Simulation summary

| compound | symmetry | functional | distance to the next valence band [eV] |
|---|---|---|---|
| C5H2F4N2 | No. 14 | r2SCAN+rVV10 | 0.00 |
| Na2Al2Se3 | No. 12 | r2SCAN meta-GGA | 0.84 |
| Ba2CaGa2P4 | No. 12 | r2SCAN+rVV10 | 0.08 |
| RbSeF5 | No. 62 | r2SCAN meta-GGA | 0.00 |
| SrCu2Te2 | No. 164 | r2SCAN+rVV10 | 0.00 |
| BaCaHgSb2 | No. 36 | r2SCAN+rVV10 | 0.02 |
| C9H14F5PSe | No. 2 | r2SCAN+rVV10 | 0.04 |
| ScTaRh2Sb2 | No. 31 | r2SCAN meta-GGA | 0.18 |
| Hf15SiO32 | No. 1 | r2SCAN meta-GGA | 0.15 |
| Cd3GeCl8 | No. 166 | r2SCAN+rVV10 | 1.10 |
| Ba2CaO2F2 | I4/mmm | r2SCAN meta-GGA | 0.00 |
| Sr2SbH | No. 129 | r2SCAN+rVV10 | 0.00 |